Simulation summary

crystal & space group & case & functional & remark & result \\
\hline
cyclo[CH(SiH)CHCHCHCH]* → cyclo[CH(Si)CHCHCHCH]* + H* on Ru/Si-terminated CsCl-type RuSi(110) & - & - & harmonic transition-state theory on rev-vdW-DF2 & this method missed its lab check on barriers & log10 k$_{f}$(200 °C) in s⁻¹ 6.9; log10 k$_{f}$(300 °C) in s⁻¹ 8.1; log10 k$_{f}$(400 °C) in s⁻¹ 8.9; lg(k$_{rev}$/s⁻¹) at 300 °C, site-normalised, unit coverages 10.6 \\
SiHMe3 adsorbed on Si(111), with one H on each top Si atom & - & associative (non-dissociative) adsorption at 0.87 nm⁻² & r2SCAN+rVV10 & - & adsorbate net charge from Bader analysis -0.01 e; adsorption-induced change in vacuum level, ΔE$_{vac}$ 0.14 eV \\
clean alpha-Al$_{2}$O$_{3}$ (0001) & - & ordered monolayer of the sulfonic acid C12H26O3S (R-SO3H → RSO3* + H*, R = dodecyl, H* on a surface anion), molecules packed at 5.11 per nm², 1 to a cell & optB88-vdW on rev-vdW-DF2 geometries & this kind of calculation missed its lab check; such changes were mostly too negative & change in work function after coating, taken as the vacuum-level step with band bending neglected -2.05 eV \\
InGaZnO$_{4}$ (IGZO) & P2/m & Ga monovacancy, cations ordered, energetically most favourable configuration at each charge & DFT-r2SCAN & a doubtful state; not checked against measurements & defect relaxation volume for q = 0 3.8 Å3 \\
α-cristobalite SiO$_{2}$(101) slab with single (Q3) silanols at a coverage of 4.9 nm⁻² & - & C atom (in a molecule with no bond to the surface; bonded to 3 H and O) of intact adsorbed SiMe3(OMe), surface coverage 0.61 nm⁻² & PBEsol ΔSCF on r2SCAN+rVV10 geometries & not checked against measurements & core-level C 1s binding-energy shift (relative to C bonded to 3 H and O in gaseous SiMe3(OMe)) -0.11 eV \\
Si$_{0.5}$Ge$_{0.5}$(100)-(2×1) surface, each dimer atom capped by one H & - & etch step (*Ge)SiH3 + H(g) → *Ge• + SiH4(g) (H• breaking the last Si-Ge back bond, from the Si side; once the site has reacted with 2 H2), initial bond lengths at one Si site: Si–H 1.48, 1.48, 1.49 Å, Si–Ge 2.39 Å, cell area 1.22 nm² & RPBE//r2SCAN+rVV10 & not checked against measurements; its electronic state is in doubt; one random arrangement of the alloy & energy of reaction between the separated reactants and the separated products -2.14 eV; ΔE from separated reactants to adsorbed products, prior to desorption -1.96 eV; E$_{des}$(product) -0.18 eV \\
interstitial Cl in amorphous In-Ga-Zn oxide (In:Ga:Zn = 1:3:6) & - & charge -1, as a chloride ion, with Cl bonded to Zn at 2.28 Å, Zn at 2.34 Å & DFT-r2SCAN & a learned potential made the glass & highest harmonic wavenumber of the defect with the host atoms frozen 280 cm⁻¹; AIM charge q(Cl) of that atom -0.66 e \\
orthorhombic antipolar HfO$_{2}$ (space group No. 61, Pbca) containing cerium on 6.25% of its cation sites & - & epitaxial constraint: polar phase (111), biaxial strain 0%, orientation of lowest energy for this phase, 1 SQS, Hf$_{30}$Ce$_{2}$O$_{64}$ & r2SCAN+rVV10 & - & average Bader charge of Ce 2.41 e; average Bader charge of Hf 2.73 e; average Bader charge of O -1.36 e \\